Task: estimate the SCAN+rVV10 result for a neutral aluminum antisite on the gold site (AlAu) (12-fold site) in hexagonal Al3Au7 (P63mc, hexagonal) (40-atom host supercell, Al-rich regime) (remark: doubtful: it includes the strain energy of another functional's geometry).
Answer: ΔEf -0.60 eV

Q: What does HSE06 give for a neutral missing germanium atom (VGe) (site 11 of 13) in monoclinic ordered Sn0.125Ge0.8125Si0.0625 (Cm, monoclinic) (relative to the pure elements, supercell of 32 atoms) (remark: doubtful: it includes the strain energy of another functional's geometry)?
A: The ΔEf is 2.06 eV.

Task: estimate the r2SCAN result for a neutral antimony antisite on the rhodium site (SbRh) (site 2 of 2) in orthorhombic Rh2Sb (Pnma, orthorhombic) (24-atom host supercell, Rh-rich regime).
Answer: ΔEf 4.06 eV

Q: What does HSE06 give for a neutral rubidium antisite on the cesium site (RbCs) in orthorhombic MgRb2CsBr5 (Immm, orthorhombic) (relative to the pure elements, supercell of 36 atoms)?
A: The ΔEf is 0.23 eV.

Q: What does r2SCAN+rVV10 give for a neutral missing oxygen atom (VO) (next to 1 Pb and 2 Ti) in tetragonal PbTiO4 (I41md, tetragonal) (relative to the pure elements, supercell of 24 atoms) (remark: doubtful: the cell's symmetry or starting geometry may have kept it from a lower structure)?
A: The ΔEf is 1.61 eV.

Q: What does MACE-MPA-0 (machine-learned potential) give for a neutral O vacancy (site 3 of 4) in HBiSe2O6 (Cmc21) (60-atom cell, from the pure elements) (remark: doubtful: it includes the strain energy of another functional's geometry)?
A: The ΔEf is 2.40 eV.

Q: What does r2SCAN+D3(BJ) give for a neutral missing tin atom (VSn) (site 5 of 5) in orthorhombic Sn7CdO8 (Amm2, orthorhombic) (relative to the pure elements, supercell of 32 atoms)?
A: The ΔEf is 3.66 eV.

Q: What does PBEsol give for a neutral missing boron atom (VB) in orthorhombic Al2BAs3 (Imm2, orthorhombic) (relative to the pure elements, supercell of 30 atoms)?
A: The ΔEf is 1.48 eV.

Q: What does r2SCAN give for a neutral missing nitrogen atom (VN) (next to 6 Ti) in trigonal InTiHfN (P-3m1, trigonal) (relative to the pure elements, supercell of 32 atoms)?
A: The ΔEf is 4.84 eV.

Task: estimate the r2SCAN+rVV10 result for a neutral missing aluminum atom (VAl) (next to 3 As and 1 Sb) in trigonal AlGaAsSb (P3m1, trigonal) (relative to the pure elements, supercell of 36 atoms) (remark: doubtful: it includes the strain energy of another functional's geometry).
Answer: ΔEf 3.75 eV

Q: What does PBEsol give for a neutral Nb vacancy in NbWMo2 (P4/mmm) (32-atom cell, from the pure elements)?
A: The ΔEf is 4.57 eV.

Q: What does r2SCAN give for a neutral missing silver atom (VAg) in trigonal Al4Cu2AgIr (P3m1, trigonal) (relative to the pure elements, supercell of 32 atoms)?
A: The ΔEf is 0.44 eV.

Task: estimate the TPSS result for a neutral missing iridium atom (VIr) (9-fold site) in trigonal IrTiSc (P31m, trigonal) (relative to the pure elements, supercell of 27 atoms) (remark: doubtful: it includes the strain energy of another functional's geometry).
Answer: ΔEf 4.19 eV

Q: What does HSE06+D3(BJ) give for a neutral Zr vacancy in TaZrS4 (P2/m) (24-atom cell, from the pure elements) (remark: doubtful: it includes the strain energy of another functional's geometry)?
A: The ΔEf is 5.14 eV.

Task: estimate the MACE-MPA-0 (machine-learned potential) result for a neutral Si vacancy (site 2 of 3) in Zr2Pt3NiSi4 (P-4m2) (40-atom cell, from the pure elements).
Answer: ΔEf 0.89 eV

Task: estimate the HSE06 result for a neutral missing scandium atom (VSc) (next to 10 Sc and 2 Y) in cubic Sc7Y (Fm-3m, cubic) (32-atom host supercell, Y-rich regime) (remark: doubtful: it includes the strain energy of another functional's geometry).
Answer: ΔEf 1.87 eV

Task: estimate the PBEsol result for a neutral missing zirconium atom (VZr) in tetragonal RuZr2Ge2 (P4/mbm, tetragonal) (relative to the pure elements, supercell of 30 atoms).
Answer: ΔEf 3.35 eV

Task: estimate the PET-OMat-S (machine-learned potential) result for neutral interstitial selenium (Se_i) in trigonal ordered CdS0.375Se0.625 (P3m1, trigonal) (relative to the pure elements, supercell of 48 atoms).
Answer: ΔEf 1.36 eV

Q: What does PBEsol give for a neutral missing nitrogen atom (VN) (site 4 of 4) in monoclinic SnMg3SrN4 (Cm, monoclinic) (relative to the pure elements, supercell of 27 atoms)?
A: The ΔEf is 2.51 eV.

Task: estimate the MACE-MPA-0 (machine-learned potential) result for a neutral aluminum antisite on the phosphorus site (AlP) (site 2 of 2) in monoclinic Al5GaN4P2 (Cm, monoclinic) (relative to the pure elements, supercell of 24 atoms).
Answer: ΔEf 3.46 eV

Q: What does PBEsol give for a neutral missing palladium atom (VPd) (12-fold site) in trigonal Pd8YCaB2 (P-31m, trigonal) (relative to the pure elements, supercell of 36 atoms)?
A: The ΔEf is 1.73 eV.

Q: What does PET-OMat-S+D3(BJ) (machine-learned potential) give for a neutral missing sulfur atom (VS) (site 1 of 4) in trigonal SnTiS4 (P-3m1, trigonal) (relative to the pure elements, supercell of 36 atoms)?
A: The ΔEf is 1.89 eV.

Q: What does r2SCAN+SOC give for a neutral Sc-on-Ga antisite in Sc5Ga2Sn (Fmmm) (32-atom cell, from the pure elements)?
A: The ΔEf is 3.14 eV.

Q: What does PET-OMat-S+D3(BJ) (machine-learned potential) give for a neutral missing titanium atom (VTi) in trigonal Pt3TiS8 (P-3m1, trigonal) (relative to the pure elements, supercell of 48 atoms)?
A: The ΔEf is 6.92 eV.